Computed values

bixbyite In2O3 [Ia-3], Mg on In's site next to a vacancy of O, on the In site with 6 O neighbours at a mean 2.19 Å, net spin 1 μB at charge +2 and 0 μB at charge +1, in a metastable form at charge +1
functional: hybrid DFT (HSE06)
remark: from an extrapolated curve; such values missed their lab check
lattice relaxation energy in charge state +2, starting from the relaxed structure of charge state +1: 0.80 eV
Huang–Rhys factor S for relaxation in charge state +2 from the geometry of charge state +1: 24

gallium zinc oxide (amorphous, 1 Ga per 5 Zn), O atom (neighbours Ga at 1.80 Å (which has 3 O), Zn at 2.06 Å (4 O), Zn at 2.11 Å (4 O), Zn at 2.16 Å (4 O); 2.41 Å from the defect) at an O vacancy (charge +2; the missing O was bonded to 2 Ga and 1 Zn; nearest metals Ga at 1.9 Å, Zn at 2.2 Å, Zn at 3.3 Å, Zn at 3.5 Å and Zn at 3.5 Å), broadening of 1 eV, energy axis shifted so the ZnO peak matches experiment
functional: r2SCAN with a full core hole
remark: such values missed their lab check; a learned potential made the glass; includes a lasting rearrangement of the glass
O K-edge absorption onset at a cross section of 0.25 Mb: 531.13 eV
center of gravity of the O K-edge absorption from 528 to 548 eV: 538.49 eV
energy of the 1st of 4 peaks in the oxygen K-edge X-ray absorption spectrum: 532.9 eV
hν at the 2nd of 4 O K-edge absorption maxima: 538.3 eV
O K-edge XAS peak energy E_peak (3rd of 4): 541.1 eV
energy of the 4th of 4 peaks in the oxygen K-edge X-ray absorption spectrum: 544.8 eV

one Si atom on free-standing pristine monolayer 1H-WSe2
functional: RPBE-D3(0) on r2SCAN+rVV10 geometries
remark: r2SCAN+rVV10 missed the one such barrier measured; bonds of the sheet break open; new bonds form within the sheet; a trap on the path costs more to leave; the atom probably desorbs more easily than it passes; assumes that the spin changes freely; partly strain, at r2SCAN+rVV10's lattice constant
barrier height for translocation through the sheet starting from where it lands: 1.72 eV

monoclinic (P21/c) Hf0.75Zr0.25O2 with Ba on 6.25% of the cation sites and compensating vacancies on 3.12% of the O sites, stress-free, one quasi-random Hf23Zr7Ba2O62 cell
functional: DFT (LDA)
remark: not checked against measurements
energy difference from the polar Pca2_1 phase, E − E(Pca2_1): -19.2 meV per formula unit

amorphous SiO_x network with stoichiometry x = 1.5 (represented by Si₄₄O₆₆), one NH3 molecule, most stable location in one simulation box, center-to-nearest-atom distance in undisturbed glass: 2.45 Å, shortest contact: N···Si 2.10 Å
functional: rev-vdW-DF2 on r2SCAN+rVV10 geometries
remark: not checked against measurements; the glass is a bond-switching model
solution energy (relative to the free gas, negative if bound): -0.68 eV

the gas-phase protolysis Pt(MeCp)(CH3)2I + HI → Pt(MeCp)(CH3)I2 + CH4
functional: ωB97X-D3(BJ)
distance between the Pt and C atoms of the reacting bond in the first reactant: 2.06 Å
Mayer's bond order for the reacting platinum-carbon bond in the first-listed reactant: 0.94
q_Hirshfeld(Pt) in the first reactant: 0.45 e
internuclear distance of the reacting H–I bond in the second reactant: 1.61 Å
H-I Mayer BO (reacting bond, reactant 2): 0.99

α-quartz germanium oxide, Ge-site Al, total magnetization (μB): 1 for q = 0, 0 for q = -1
functional: DFT (r2SCAN)
remark: such values missed their lab check
ħω_eff, charge state q = 0, along the 0/-1 configuration coordinate: 25 meV
lattice relaxation energy in charge state -1, starting from the relaxed structure of charge state 0: 0.68 eV
Huang–Rhys factor S for relaxation in charge state -1 from the geometry of charge state 0: 16
ħω_eff, charge state q = -1, along the 0/-1 configuration coordinate: 32 meV
free-to-bound emission linewidth at 0 K (electron capture in charge state 0): 0.47 eV

Ru (ruthenium metal) [P6₃/mmc], ordered substitutional alloy with Zr occupying 1/16 of the Ru sites, neutral Ru₁₅Zr supercell, space group P6̄m2
functional: DFT (PBEsol)
average lattice parameter a referred to the host unit cell: 2.712 Å
mean c lattice constant per host cell: 4.308 Å

amorphous Ga-Zn oxide (Ga:Zn = 2:1), random atom, defect-free
functional: HSE06 ΔSCF on r2SCAN geometries
remark: not checked against measurements; a learned potential made the glass
O 1s XPS binding energy shift from the oxygen average of the defect-free film, mean of the 4 sites coordinated to 1 Ga and 3 Zn: 0.03 eV
mean shift in Zn 2p core-electron binding energy (ΔCEBE) across 16 sites, measured from the zinc average in the defect-free film: -0.06 eV
Zn 2p core-level binding energy shift relative to the Zn average in the defect-free film (minimum over 16 sites): -0.31 eV
highest of 16 site-resolved zinc 2p binding-energy shifts, with the zinc mean in the defect-free film taken as zero: 0.45 eV
Zn 2p binding energy shift scatter (1σ, 16 sites): 0.21 eV

gaseous GeEt2Cl2, name: dichlorodiethylgermane
functional: G0W0@ωB97X-D3(BJ)//ωB97X-D3(BJ)
vertical ionization energy from occupied level 13 (counted from the HOMO, degenerate levels as one): 17.2 eV

monoclinic hafnium dioxide, Hf-site La neighboring Hf-site Zr, charge +2, spin 3/2, about C1 symmetry, nucleus: Hf with 7 O at 2.00 to 2.30 Å, 7.45 Å from the atom with the most spin
functional: PBEsol on HSE06 geometries
remark: the isotropic part lacks core polarization
A_iso(¹⁷⁷Hf): -5.18 MHz
dipolar ¹⁷⁷Hf hyperfine coupling constant T (A∥ = a_iso + 2T): 0.48 MHz

attack of F⁻(aq) that cleaves the Sn–O linkage in SnF₃–OSi(OH)₃ (a molecular model of tin silicate), explicit solvation by 3 further H2O, 1 mol dm⁻³ etchant, mechanism in which the metal first coordinates the new ligand
functional: PBE0-D3(BJ)/SMD//B3LYP-D4
remark: this method missed its lab check; the change with temperature is unreliable; rough, as its top isn't a saddle; the metal has fewer neighbors than in many solids, so may react far more easily than its film; the metal may hold too few waters; ωB97M-V's barriers on metals are below measured ones; forms with a further bridge, which can be much lower, were left out
log₁₀(k_TST/s⁻¹) per bond (80 °C, [etchant] = 1 M): 3.5

amorphous InGaZnO_x (In/Ga/Zn molar ratio 3/2/1), O atom (bonded to 1 In and 3 Ga; to 3 Ga without the defect; 3.57 Å from the defect) at an O vacancy (charge 0; the missing O was bonded to 1 In, 1 Ga and 1 Zn; nearest metals Zn at 2.1 Å, In at 2.3 Å, Ga at 2.5 Å, Ga at 2.6 Å and Zn at 3.2 Å)
functional: LAK on r2SCAN geometries
remark: such values missed their lab check; a learned potential made the glass
¹⁷O QCC (C_Q): 3.99 MHz

α-AlF₃(011̄2) at its sixfold-coordinated site, ligand transfer F* + Al(C2H5)3 → C2H5* + AlF(C2H5)2, which hands C2H5 to a top Al atom (originally bonded to 6 F), 1.92 nm^2 surface supercell
functional: rev-vdW-DF2//r2SCAN+rVV10
remark: not checked against measurements
adsorption energy of the unreacted molecule (negative = exothermic): -1.60 eV
ΔE_rxn (separated reactants → adsorbed products, before desorption): -1.19 eV
reaction energy from the separated reactants to the separated products, in the surface's lowest form found: -0.13 eV

AlSb (aluminium antimonide) [F4̄3m], Al PKA, 9.95 eV PKA bonded to 4 Sb, 144-atom supercell, 0 K, recoil along [0.27 -0.77 1], 48° from the direction to a bonded neighbor, impact parameter 1.1 Å relative to the Al atom 4.2 Å ahead, single trajectory
functional: r2SCAN molecular dynamics
excess potential energy over the defect-free crystal at t = 35.76 fs: 3.79 eV
excess potential energy over the defect-free crystal at t = 53.7 fs: 5.80 eV
excess potential energy over the defect-free crystal at t = 81.05 fs: 6.66 eV
excess potential energy over the defect-free crystal at t = 123.69 fs: 7.23 eV
excess potential energy over the defect-free crystal at t = 181.85 fs: 7.82 eV
excess potential energy over the defect-free crystal at t = 274.38 fs: 7.34 eV

dimer-reconstructed Si(100)-(2×1) surface with each dimer atom capped by one Cl, etch step (*Si)2(*SiCl)SiCl + Cl(g) → (*Si)(*SiCl)SiCl2 + *Si• (Cl• breaking the Si-Si back bond; biaxially strained by +2%), 1.23 nm^2 surface supercell
functional: r2SCAN+rVV10
remark: this method missed its lab check on barriers; a barrierless path may exist; semilocal DFT tends to lower or remove radicals' barriers; the saddle may be that of another motion; without the halogen atom's spin-orbit coupling
transition state energy with respect to the separated reactants: -0.27 eV

monoclinic HfO2(010) between W(110) electrodes, Hf atom (bonded to 5 O at 2.08 to 2.18 Å and 1 W at 3.15 Å; 4.3 Å from the defect's centre; 3.0 Å into the monoclinic HfO2(010) from the electrode's outer plane) at N on O's site (1.5 Å outside the electrode's outer plane) in a stack
functional: PBEsol ΔSCF on r2SCAN geometries
remark: atoms' shifts narrowly missed their lab check; one small model of the interface; atoms move off their sites; a final state screened by an electron from the metal, up to 1 eV under the poorly screened one; the oxide's binding energies are probably too high
Hf 4f binding energy relative to gas-phase HfF₄ (solid referenced to the Fermi level, gas to the vacuum level): -8.77 eV

clean (111) surface of rhodium, band of the C-H stretch of CH2 bonded to C and two Rh (the lower in wavenumber of 2 such; one mode per cell) at the reacting site before the step Et* + H* → C2H6 (earlier: C2H6 dissociates at a bond to H), supercell cross-section 1.0 nm²
functional: rev-vdW-DF2
remark: not checked against measurements
IR band intensity per simulation cell (electric field along the surface normal): 7.0 km/mol

amorphous InGaZnO₄ surface carrying 6.9 × 10¹⁴ OH/cm², band of the Ga-O stretch of O bonded to two Ga and In (mixed with the In-O stretch of O bonded to two Ga and In; one mode per cell) at the reacting site after the step O-GaMe2* + H2O → O-GaMe(OH)* + CH4 (earlier: GaMe3 binds at O-H and loses Me as CH4), supercell cross-section 1.2 nm²
functional: DFT (PBEsol)
remark: not checked against measurements; one small patch, and a learned potential made the glass; the product may have lower forms
IR band intensity per simulation cell (electric field along the surface normal): 16 km/mol

the reaction Sc(Me-amd)3* → Sc(CH3NC(CH3)NCH2)(Me-amd)2* + H* on Al/Sc-terminated Al3Sc(111) precovered with 6.9 CH3 per nm², 2.03 nm² cell, Me-amd: N,N'-dimethylacetamidinate
functional: rev-vdW-DF2
C-H bond length in the transition state (breaking bond): 1.96 Å
abs(ν_imag) at the TS, rigid slab: 753 cm⁻¹
q_Bader(ads) at the TS: -0.34 e
ZPVE correction to the forward barrier height: -0.21 eV

interstitial H near the interfaces of the HfO₂/SiO₂/Si(001) structure, 2.8 Å into a-SiO₂ from interface 3, where SiO₂ meets HfO₂ (second interface), +1 charge: 1 O neighbour(s), -1 charge: 1 Hf neighbour(s)
functional: TASK
remark: one site in one model; the same calculation in HSE06 missed its lab check
energy of the +1/-1 charge transition level above the valence-band maximum of silicon: 0.17 eV

BSG dielectric containing four boron atoms per 15 silicon atoms (represented by Si₃₀B₈O₇₂), reaction B-O + H2 → B-H + H-O of one molecule with one B-O bond, in the pre-reaction complex at a representative 1.36 Å B–O bond, attacked B coordinated by 3 O, leaving O by 1 B and 1 Si at 149° to the bond
functional: r2SCAN+rVV10
remark: the glass is a bond-switching model
Bader charge on the attacked B atom: 2.44 e
net Bader charge on the departing O: -1.64 e
Bader charge of the molecule-derived attacking H: -0.01 e
Bader effective charge of the H atom that undergoes transfer: 0.01 e

gallium zinc oxide (amorphous, 1 Ga per 2 Zn), Ga atom (bonded to 4 O at 1.82 to 1.89 Å) (the higher in coupling of 2 such), sample 7, generated by quenching, no defect introduced
functional: LAK on r2SCAN geometries
remark: such values missed their lab check; a learned potential made the glass
quadrupole interaction constant C_Q of the ⁷¹Ga nucleus: 19.7 MHz

indium zinc oxide (amorphous, 1 In per 1 Zn), O atom (neighbours Zn at 1.96 Å (which has 4 O), In at 2.09 Å (4 O), In at 2.14 Å (6 O), Zn at 2.22 Å (5 O)), no defects, quench #5, broadening = 1 eV, energy calibrated to expt. ZnO peak
functional: r2SCAN with half a core hole
remark: not checked against measurements; a learned potential made the glass
absolute height of the 1st of 5 peaks in the oxygen K-edge absorption spectrum: 0.98 Mb
O K-edge XANES peak height (absolute cross section, 2nd of 5 peaks): 1.05 Mb
oxygen K-edge X-ray absorption cross section at peak 3 of 5: 1.09 Mb
absolute height of the 4th of 5 oxygen K-edge XAS peaks: 0.90 Mb
absolute height of the 5th of 5 oxygen K-edge XAS peaks: 0.41 Mb

amorphous SiO₂ surface carrying 4.1 × 10¹⁴ OH/cm², band of the Si-O stretch of OH bonded to Si (the lower in wavenumber of 2 such; one mode per cell) at the reacting site before the step O-H* + O-SiH3* → (O)2SiH2* + H2 (earlier: SiH3(NiPr2) binds at O-H and loses NiPr2 as HNiPr2), supercell cross-section 1.5 nm²
functional: r2SCAN+rVV10
remark: not checked against measurements; one small patch, and a learned potential made the glass
IR band intensity per simulation cell (electric field along the surface normal): 8.8 km/mol

antipolar orthorhombic (Pbca) Hf0.5Zr0.5O2 with Sr on 3.12% of the cation sites and compensating vacancies on 1.56% of the O sites, clamped to the polar phase's (111) plane at +3% biaxial strain, in its own lowest orientation, one quasi-random Zr16Hf15SrO63 cell
functional: DFT (r2SCAN)
remark: not checked against measurements
smallest of the three pseudocubic lattice parameters: 5.124 Å
pseudocubic lattice parameter b_pc, with a_pc ≤ b_pc ≤ c_pc: 5.160 Å
largest pseudocubic lattice parameter: 5.329 Å

cubic Y2O3 [Ia-3], Hf on Y's site next to interstitial O, charge -1, on the Y site with 6 O at 2.25 to 2.33 Å, atom: O with 1 Hf at 2.06 Å, 3 Y at 2.26 to 2.29 Å and 4 O at 2.50 to 2.66 Å, part of the defect
functional: PBEsol ΔSCF on r2SCAN geometries
remark: such values missed their lab check
O 1s core-level shift relative to the perfect crystal: -0.66 eV

c-[CCHCHCH(O)CHCH]* + O* → c-[CCCHCH(O)CHCH]* + OH* on Ir(100)
functional: harmonic transition-state theory on r2SCAN+rVV10//rev-vdW-DF2
remark: the same calculation in rev-vdW-DF2 missed its lab check on barriers; the barrier may be too low, as DFT didn't follow the whole path
base-10 logarithm of the per-site forward rate constant in s⁻¹ at 200 °C and unit coverages: 0.1
base-10 logarithm of the per-site forward rate constant in s⁻¹ at 300 °C and unit coverages: 2.3
base-10 logarithm of the per-site forward rate constant in s⁻¹ at 400 °C and unit coverages: 3.9
log₁₀(k_−1/s⁻¹), reverse step, per site with θ = 1 for each reacting adsorbate, T = 300 °C: 1.5

reaction AlH(CH3)2* → Al(CH3)2* + H* on Al-terminated θ-CuAl2(001) precovered with 2.2 Me-amd per nm², 1.83 nm² cell, Me-amd: N,N'-dimethylacetamidinate
functional: harmonic transition-state theory on RPBE//rev-vdW-DF2
remark: the layer has a lower arrangement that the search missed
log10 k_f(200 °C) in s⁻¹: 7.0
log10 k_f(300 °C) in s⁻¹: 8.1
log10 k_f(400 °C) in s⁻¹: 8.8
log₁₀(k_−1/s⁻¹), reverse step, per site with θ = 1 for each reacting adsorbate, T = 300 °C: 11.5
log10 of the reactive sticking probability at 300 °C, assuming no blocking by the layer: -3.7

NiSi (nickel monosilicide) [Pnma], freestanding 1.11-nm-thick (001)-oriented thin film, 16-atomic-layer slab, Si-terminated on both sides, unrelaxed spacing of 0.59 Å to the subsurface Ni layer, ordered F adlayer of 5.9 atoms/nm² on the top surface
functional: RPBE on rescaled r2SCAN geometries
N(E_F) per atom of the conductor: 0.420 states/(eV atom)

MgO [Fm-3m], interstitial Fe, in the lowest form on its migration path
functional: DFT (r2SCAN)
remark: a rival form or path lies close; not checked against measurements
defect relaxation volume for q = 0: 27.6 Å³

a free-standing (100) film of 6 cation layers cut from polar orthorhombic (Pca21) ZrO2, polar axis c, 1×2 cell, bare, doped with 2 Sm for Zr and 1 O vacancy per 51 Å² cell, dopants in the middle layers
functional: one-shot HSE06 on r2SCAN+rVV10 orbitals and geometries
remark: not checked against measurements; the doped film is only metastable; includes a rearrangement of a face
Sm solution energy with bixbyite Sm₂O₃ as source and monoclinic ZrO₂ as sink: 0.702 eV per Sm